Simulation summary

According to DD-PBE0 on HSE06 geometries, the $\mathrm{Mg_{In}}$ defect in bixbyite diindium trioxide (space group Ia$\bar{3}$) (charge 0, spin 1/2, on the In site with 6 O at a mean 2.19 Å, about C2 symmetry, nucleus: In with 6 O at 2.17 to 2.23 Å, 2.23 Å from the atom with the most spin, mean of 2 alike) (remark: a lower, rearranged state exists; the isotropic part lacks core polarization) has a ¹¹⁵In isotropic hyperfine constant of -60.7 MHz and a ¹¹⁵In dipolar hyperfine coupling T (A∥ = A$_{iso}$ + 2T) of -1.49 MHz.
According to DD-PBE0 on HSE06 geometries, a vacancy of In next to interstitial H in InGaZnO4 (space group P2/m) (Ga and Zn ordered in rows, charge -1, spin 1/2, on the In site with 6 O at a mean 2.19 Å, about Cs symmetry, nucleus: In with 6 O at 2.10 to 2.27 Å, 2.23 Å from the atom with the most spin, mean of 2 alike) (remark: the isotropic part lacks core polarization) has a ¹¹⁵In isotropic hyperfine constant of -75.9 MHz and a ¹¹⁵In dipolar hyperfine coupling T (A∥ = A$_{iso}$ + 2T) of -2.12 MHz.